Simulation summary

indium aluminum nitride (InAl2N3) [#164], +0.8% uniaxial strain along [11-20]
functional: r²SCAN
energy relative to the unstrained structure: 0.705 meV atom⁻¹
σ (uniaxial, tension positive): 3.089 GPa

wurtzite MgTe, +1.5% biaxial strain in the (0001) plane
functional: PET-MAD-S 1.6 (machine-learned potential)
energy relative to the unstrained structure: 2.928 meV atom⁻¹
direction-averaged in-plane stress σip (positive for tension): 0.907 GPa